First-principles data

Within r2SCAN, Zn8Se7S (F-43m) is found to have a V/N of 22.3 Å3/atom.
Mg6Cr2RhV9O24 (C2/m) was studied in r2SCAN, where its modulus of rigidity (G) equals 65 GPa and its elastic modulus (E) equals 175 GPa.